{"compound": "NH adsorbed on Mo/Si-terminated tetragonal MoSi2(110)", "method": "rev-vdW-DF2", "net adsorbate charge (Bader partitioning of the electron density) [e]": -1.40, "adsorption-induced work function change at a coverage of one adsorbate per 1.25 nm² [eV]": -0.22, "highest adsorbate normal-mode frequency (harmonic approximation) [1/cm]": 3369}
{"compound": "tetragonal tungsten disilicide", "space_group": "I4/mmm, no. 139", "system": "C11b structure, (001)[110] shear, all other stress components relaxed", "method": "RPBE", "remark": "the same calculation in r2SCAN missed its lab check", "theoretical shear strength at the first true-stress peak [GPa]": 34.1}
{"compound": "amorphous In-Ga-Zn oxide (In:Ga:Zn = 3:1:1)", "system": "O atom (bonded to 2 In and 2 Ga; 2.44 Å from the defect) at an O vacancy holding two H (charge 0; as two H on metals; the missing O was bonded to 1 In and 3 Zn; nearest metals Zn at 1.9 Å, Zn at 2.1 Å, In at 2.1 Å, Zn at 2.8 Å and Zn at 3.3 Å)", "method": "HSE06 on r²SCAN geometries", "remark": "such values missed their lab check; a learned potential made the glass", "¹⁷O QCC (C_Q) [MHz]": 2.77}
{"compound": "cubic nickel monoaluminide", "space_group": "Pm-3m, no. 221", "system": "step edge parallel to [1-10] between (110) terraces, for the 13-coordinate Al atom (2.98 Å bond cutoff), (2 2 -1) vicinal model, 5.7 Å terrace width, non-reconstructed one-layer step, energetically preferred edge termination in PBEsol halfway between the chemical potential limits, 7-coordinate Al as its lowest-coordinated atom, aluminum surplus of 0.5 atoms per edge repeat referenced to crystal and terraces", "method": "DFT-PBEsol", "atomic shift from the bulk-truncated position perpendicular to the vicinal plane (positive toward the vacuum) [angstrom]": 0.07, "average change from bulk in the lengths of bonds to neighboring atoms [%]": -0.2}